4H-carborundum, interstitial carbon neighboring interstitial carbon (C_i–C_i), 4H polytype, charge +2, on the C site with 4 Si at 1.88 to 1.90 Å and the C site with 4 Si at 1.89 Å / r2SCAN (remark: such values missed their lab check) / initial-state C 1s binding-energy shift from the perfect crystal (one atom 3.8 Å from the defect's centre): 1.11 eV